r2SCAN predicts that trigonal YSiBO5 in P31 (remark: signs depend on the cell's orientation) has a frequency-doubling coefficient d33 of 0.83 pm/V, a frequency-doubling coefficient d11 of 0.81 pm/V, a frequency-doubling coefficient d22 of -0.40 pm/V and a frequency-doubling coefficient d31 of -0.40 pm/V.

r2SCAN predicts that rhombohedral Zn4SeS3 in R3m (remark: signs depend on the cell's orientation) has a frequency-doubling coefficient d33 of 14.6 pm/V, a frequency-doubling coefficient d22 of 10.0 pm/V and a frequency-doubling coefficient d31 of -6.86 pm/V.